Al12Sc11PrN24 [Pm, monoclinic] / hybrid DFT (HSE06) / density: 3.62 g cm⁻³ / formation energy with respect to competing phases: 210 meV/atom